{"formula": "Al1 Ga1 Sb2", "sg": "#115", "case": "biaxially strained by +2.25% in the (001) plane", "xc": "DFT-PBEsol", "lowest optical phonon at the zone centre (negative if imaginary) [cm⁻¹]": 57.97, "mean lattice thermal conductivity at 300 K [W/(m K)]": 30.79, "lattice thermal conductivity across the c axis at 300 K [W/(m K)]": 32.52, "lattice thermal conductivity along the c axis at 300 K [W/(m K)]": 27.34, "mean lattice thermal conductivity at 300 K with a single isotope of each element [W/(m K)]": 31.39}